{"formula": "Hf₃VSe₆Te₂", "sg": "Pm", "case": "two-dimensional crystal, 2L", "xc": "TASK", "density of states within about 0.2 eV of the Fermi level [states/eV per atom]": 0.405, "spin polarisation near the Fermi level [%]": 70.21, "largest spin moment on one atom [μB]": 1.957}
{"formula": "Sc₄IrCu₂Zn(10-10)", "sg": "R-3m", "case": "4.0 Å thin film", "xc": "r2SCAN", "surface energy [J/m2]": 1.58}
{"formula": "Al₂TeSe₄", "sg": "I4/m", "xc": "PBEsol", "volume [Å³/atom]": 25.1}
{"formula": "Co₃Ga₄(0001)", "sg": "R-3m", "case": "12.8 Å thin film", "xc": "HSE06", "work function [eV]": 4.54}
{"formula": "ScMnRh₂", "sg": "P4/mmm", "case": "Pt(Rh) defect, on 1 of 16 sublattice sites", "xc": "r2SCAN", "lattice constant a [Å]": 4.388, "lattice constant c [Å]": 3.164, "mean distance from the doped site to its 8 nearest neighbours [Å]": 2.730, "change in volume per atom [%]": 0.414}
{"formula": "NiGeO₃(11-20)", "sg": "R-3", "case": "4.9 Å thin film", "xc": "PBEsol+DMFT", "largest lasting moment of a d shell in the paramagnet [μB]": 1.899, "largest instantaneous moment of a d shell [μB]": 1.929}
{"formula": "L12 NbRu3", "sg": "Pm-3m", "case": "As substituting for Nb, 1 in 8", "xc": "PBEsol", "remark": "doubtful", "substitution energy [eV]": 1.47}
{"formula": "Mn₂CoAl", "sg": "F-43m", "case": "Au(Al) defect, on 1 of 8 sublattice sites", "xc": "mBEEF", "remark": "doubtful: the moment doesn't fit the electron count, so bands are partly filled on this k-mesh", "net spin moment of the cell [μB]": 62.11, "largest spin moment on one atom [μB]": 3.587}
{"formula": "KAs(001)", "sg": "P2₁2₁2₁", "case": "11.5 Å thin film", "xc": "HISS", "electron affinity [eV]": 0.86}
{"formula": "ordered Sr₃In₀.₅Al₀.₅(100)", "sg": "I4/mmm", "case": "5.7 Å thin film", "xc": "r2SCAN", "mean distance to the nearest neighbour [Å]": 3.541, "distance between the film's outermost nuclei [Å]": 2.984, "shortest distance between two atoms [Å]": 3.308}
{"formula": "Sc₂S₃ (scandium(III) sulfide)", "sg": "C2/c", "case": "(010) surface, 10.8 Å thin film", "observed": "bulk Sc2S3 (Fddd): band gap 2.8 eV", "xc": "HSE06", "theoretical smallest direct gap [eV]": 2.698}
{"formula": "BaPtZn", "sg": "P6₃/mmc", "xc": "PBEsol", "theoretical band gap [eV]": 0.00}